## amorphous SiO2 with 4.1 Si-CH3 per nm², C atom (in a molecule with no bond to the surface; bonded to 3 H and O; one of 3 alike) of intact adsorbed SiPh(OMe)3, coverage 0.69 per nm²
PBEsol ΔSCF on r2SCAN+rVV10 geometries results
remark: not checked against measurements; one small patch, and a learned potential made the glass
core-level C 1s binding-energy shift (relative to C bonded to 3 H and O in gaseous SiPh(OMe)3): -0.65 eV

## Ru(0001), with a quarter layer of O in hcp hollows (2×2), C atom (bonded to N and 2 C; 2.8 Å above the adsorbate-free surface's top heavy atom) of intact adsorbed benzotriazole, coverage 0.99 per nm²
PBEsol ΔSCF on r2SCAN+rVV10 geometries results
remark: not checked against measurements
core-level C 1s binding-energy shift (relative to C bonded to N and 2 C in gaseous benzotriazole, 1.36, 1.39 and 1.41 Å from its heavy neighbours, after adding the adsorbate-free surface's work function): -0.78 eV

## clean (0001)-oriented α-Al2O3 surface, C atom (bonded to H and 2 C; one of 4 alike) of intact adsorbed benzotriazole, coverage 0.73 per nm²
HSE06 ΔSCF on r2SCAN+rVV10 geometries results
remark: not checked against measurements; less sure, as electrons probably drifted into a level that the hole pulls down
core-level C 1s binding-energy shift (relative to C bonded to H and 2 C in gaseous benzotriazole, 1.38 and 1.41 Å from its heavy neighbours): -0.38 eV

## O(2×1)/Mo(110) with threefold-hollow adsorption at θ_O = 0.5, C atom (bonded to 3 H and N; one of 2 alike) of intact adsorbed HNMe2, coverage 0.89 per nm²
RPBE ΔSCF on r2SCAN+rVV10 geometries results
remark: not checked against measurements
core-level C 1s binding-energy shift (relative to C bonded to 3 H and N in gaseous HNMe2, after adding the adsorbate-free surface's work function): -0.70 eV

## pristine β-Si3N4(0001), C atom (bonded to 3 H and N; one of 2 alike) of intact adsorbed HNMe2, coverage 0.67 per nm²
r2SCAN ΔSCF on r2SCAN+rVV10 geometries results
remark: not checked against measurements; the surface is metastable, as it has a lower form
core-level C 1s binding-energy shift (relative to C bonded to 3 H and N in gaseous HNMe2): 0.31 eV
initial-state part of the C 1s shift (relative to C bonded to 3 H and N in gaseous HNMe2): 1.66 eV
final-state (screening) part of the C 1s shift (relative to C bonded to 3 H and N in gaseous HNMe2): -1.35 eV

## hydroxylated (-111) surface of monoclinic HfO2 with 2.3 terminal and 2.3 bridging OH groups per nm², C atom (in C5H9O2; bonded to 2 O and C) of reacted tBuCOOH (split into C5H9O2 (on Hf) and H (on O)), coverage 0.76 per nm²
r2SCAN ΔSCF on r2SCAN+rVV10 geometries results
remark: not checked against measurements; other products may be lower; less sure, as electrons probably drifted into a level that the hole pulls down
core-level C 1s binding-energy shift (relative to C bonded to 2 O and C in gaseous tBuCOOH): -1.04 eV
final-state (screening) part of the C 1s shift (relative to C bonded to 2 O and C in gaseous tBuCOOH): -1.74 eV

## clean W(110) surface, C atom (in C6H17N3Si; bonded to 2 H and N, and to 3 W of the surface) of reacted SiH(NMe2)3 (split into C6H18N3Si (on W) and H (on W)), coverage 0.88 per nm²
r2SCAN ΔSCF on r2SCAN+rVV10 geometries results
remark: not checked against measurements; other products may be lower
chemical shift ΔE_b of the C 1s core level, vacuum-referenced by adding the adsorbate-free surface's work function, relative to C bound to 3 H and N in an isolated HSi(NMe2)3 molecule: -0.78 eV
initial-state part of the C 1s shift (relative to C bonded to 3 H and N in gaseous SiH(NMe2)3, after adding the adsorbate-free surface's work function): 2.69 eV
final-state (screening) part of the C 1s shift (relative to C bonded to 3 H and N in gaseous SiH(NMe2)3, after adding the adsorbate-free surface's work function): -3.47 eV

## clean CoSi2(111) surface with Si–Co–Si trilayer termination, C atom (in C8H21N2Si; bonded to 3 H and C; one of 6 alike) of reacted SiH2(NHtBu)2 (split into C8H21N2Si (on Co and Si) and H (on Co and Si)), coverage 0.91 per nm²
RPBE ΔSCF on r2SCAN+rVV10 geometries results
remark: not checked against measurements; other products may be lower
core-level C 1s binding-energy shift (relative to C bonded to 3 H and C in gaseous SiH2(NHtBu)2, after adding the adsorbate-free surface's work function): -0.29 eV

## carbon (C) in Fd-3m, B_C defect, charge -1, atom: C with 3 C at 1.53 Å and 1 B at 1.58 Å, 1.6 Å from the defect
PBEsol ΔSCF on r2SCAN geometries results
remark: such values missed their lab check
C 1s BE shift vs. pristine crystal: -2.16 eV

## clean Ir(111) surface, C atom (bonded to H, 2 C and Zr; one of 5 alike) of intact adsorbed ZrCp(NMe2)3, coverage 0.98 per nm²
r2SCAN ΔSCF on r2SCAN+rVV10 geometries results
remark: not checked against measurements; at best metastable, as a reacted form is lower; the hole is probably overscreened in this small cell; a charge-transfer final state, so the main line may lie higher
core-level C 1s binding-energy shift (relative to C bonded to H, 2 C and Zr in gaseous ZrCp(NMe2)3, after adding the adsorbate-free surface's work function): 0.74 eV
final-state (screening) part of the C 1s shift (relative to C bonded to H, 2 C and Zr in gaseous ZrCp(NMe2)3, after adding the adsorbate-free surface's work function): -1.52 eV